Calculated properties

CoNi₂Pd₂ intermetallic (R3m, no. 160), on the lattice of CoNi2Cu2 by AM05 -> magnetization M 0.71 μB per atom